Calculated properties

| crystal | space group | theory | one-dimensional rms displacement of Ag atoms at 0 K [Å] | one-dimensional rms displacement of In atoms at 0 K [Å] | one-dimensional rms displacement of Al atoms at 0 K [Å] | one-dimensional rms displacement of Te atoms at 0 K [Å] |
|---|---|---|---|---|---|---|
| Ag$_{2}$InAlTe$_{4}$ | I-4 | r2SCAN+rVV10 | 0.054 | 0.044 | 0.056 | 0.043 |